Formula  System  Theory  Remark  Result
reaction Ru(acac)* → Ru(CH3C(O)CHC(CH2)O)* + H* on Ru(10-11)  acac: acetylacetonate  harmonic transition-state theory on rev-vdW-DF2  this method missed its lab check on barriers; close to its periodic image, so may depend on the cell's size; the barrier may be too low, as DFT didn't follow the whole path  log10(k1/s⁻¹), forward step, T = 200 °C 10.2; log10(k1/s⁻¹), forward step, T = 300 °C 10.6; log10(k1/s⁻¹), forward step, T = 400 °C 10.9; log10 of the reverse reaction rate per site in s⁻¹ at unit coverages and 300 °C 5.4
BHF2(a) → BHF(a) + F(a) on the Mo(110) facet  -  harmonic transition-state theory on RPBE//rev-vdW-DF2  -  log10(k1/s⁻¹), forward step, T = 200 °C 10.0; log10(k1/s⁻¹), forward step, T = 300 °C 10.5; log10(k1/s⁻¹), forward step, T = 400 °C 10.9; log10 of the reverse reaction rate per site in s⁻¹ at unit coverages and 300 °C 6.9; log10 of the reactive sticking coefficient at 300 °C -1.9